DFT results

Si, B–Cr defect pair (B_Si–Cr_i), charge +1, spin 2, about Cs symmetry, nucleus: Si with 1 B at 2.19 Å, 3 Si at 2.38 to 2.45 Å and 1 Cr at 2.61 Å, 2.61 Å from the atom with the most spin; DD-PBE0 on HSE06 geometries (remark: the isotropic part lacks core polarization); isotropic part of the ²⁹Si hyperfine tensor 1.82 MHz; anisotropic ²⁹Si hyperfine constant b (A∥ = a + 2b) -2.15 MHz